Computed values

HSE06 gives a Si dangling bond (backed by two Si and one Ge, a centre of the Pb family) near the interface of SiO$_{2}$ layer on Si$_{0.75}$Ge$_{0.25}$(001) strained to match silicon in-plane (0.9 Å into the Si0.75Ge0.25 from interface 1, total charge 0, reaction: Si• + NH3 → Si-NH2 + H) (remark: one path at one site in one model; the bonds that change differ from those named; the released atom ends up bonded, not free; may include a change elsewhere in the stack; the products have a lower arrangement; not checked against measurements) a final-state energy on the reaction path, measured from the unreacted neutral dangling bond and isolated NH$_{3}$ of 0.27 eV.